| Crystal | Symmetry | System | Functional | Remark | Result |
|---|---|---|---|---|---|
| Mg7TiH16 | Fm-3m | neutral Ti-on-Mg antisite (site 2 of 2), 24-atom cell | r²SCAN | doubtful | spin polarization near the Fermi level -26.73 % |
| PdNi7 | Fm-3m | Cd substituting for Pd, 1 in 4 | GGA-PBEsol | doubtful: the average over energy may be far from the value at the Fermi level itself, and can even change the other way | spin polarization near the Fermi level -60.81 % |
| FeRhCoGa | F-43m | (110) surface, 4.1 Å film | GGA-PBEsol | doubtful | spin polarization near the Fermi level -45.01 % |
| alpha-Sn | Fd3̄m | point defect Fe_Sn, x_Fe = 6.25% | HSEsol | doubtful | spin polarization near the Fermi level 11.76 % |
| Pt2Cu | - | (0001) film, about 13 Å thick, with Ni for the outermost Pt | HSE | - | spin polarization near the Fermi level -23.58 %; max. atomic spin moment ms 1.089 μB |
| Al₄Cu₂Co(010) slab | Cm | 4.1 Å thin film | r²SCAN | doubtful | spin polarization near the Fermi level -2.07 % |
| Ni₃Pt₂(101) slab | I4/mmm | 5.3 Å thin film | HSE | - | spin polarization near the Fermi level -1.22 %; max. atomic spin moment ms 1.261 μB |
| Cu₂Ag₃Co(112̄0) slab | P3m1 | 5.4 Å thin film | r²SCAN | doubtful | spin polarization near the Fermi level -23.61 % |